r²SCAN+rVV10 with HSE06 band edges run on film of CdSnP2(100) (I-42d) on ZnSe(100) (F-43m), lattice match 2 (remark: not checked against measurements) finished: valence band step from ZnSe to CdSnP2 = 0.14 eV, conduction band step from ZnSe to CdSnP2 = -1.00 eV
DFT (r2SCAN) run on SiGe3/amorphous SiN0.8O0.8 interface (remark: a learned potential made the glass; this method failed its lab check) finished: insulator density = 2.489 g/cm3, optical dielectric constant of the insulator = 2.884
a dielectric-dependent hybrid+SOC run on Ba0.5Pb0.5Hf0.75Sn0.25O3/YLuO3 heterostructure, pseudomorphic on Ba0.5Pb0.5Hf0.75Sn0.25O3(001) (remark: this method failed a lab check: barrier for electrons) finished: conduction band step from Ba0.5Pb0.5Hf0.75Sn0.25O3 to YLuO3 = 1.970 eV
DFT (r2SCAN) run on LaZn4/AlGaAs2(110) interface finished: interface energy per unit area = -0.23 J/m^2
hybrid DFT (HSE06) run on F-43m AlP(110) on I-42d ZnSnP2(110) (remark: not checked against measurements) finished: valence band step from ZnSnP2 to AlP = -0.81 eV, conduction band step from ZnSnP2 to AlP = -0.27 eV
DFT (r2SCAN) run on HfPd3 on Ga2AsP(110) finished: interface energy per unit area = 1.07 J/m^2
r²SCAN+rVV10 run on P63/mmc Zn(0001) on Pnma YCuS2(001) finished: shortest distance across the interface = 2.44 angstrom, interfacial dipole energy = 0.09 eV
r²SCAN+rVV10 run on Si2N2O(110) (Cmc21) on top of WSi2(001) (I4/mmm) (remark: an idealized interface; this method failed its lab check) finished: inverse interface capacitance 1/C_i (ions frozen) = 0.0 m²/F, added EOT (electronic response only) = 0.0 angstrom
r²SCAN with HSE06 band edges run on IrSi on β-Ga2O3(100) (remark: this method failed its lab check) finished: φ_Bn = 0.53 eV, φ_Bp = 3.65 eV
r²SCAN+rVV10 with HSE06 band edges run on film of BeO(10-10) (P63mc) on SnSe(010) (Cmcm) finished: valence band step from SnSe to BeO = -4.20 eV, conduction band step from SnSe to BeO = 4.90 eV
r²SCAN+rVV10 with HSE06 band edges run on HfNCl/MoS2 bilayer (remark: this method failed a lab check: barrier for holes) finished: valence band step from HfNCl to MoS2 = 1.225 eV
DFT (r2SCAN) run on substitutional P on the Si site at the type-A NiSi2/Si(111) interface, impurity sheet density 1.95×10¹⁴ cm⁻² (remark: the Fermi level reaches a band edge; a lone dopant may differ; an idealized interface; this method failed its lab check) finished: electron Schottky barrier height = 0.03 eV, Schottky barrier height for holes = 0.75 eV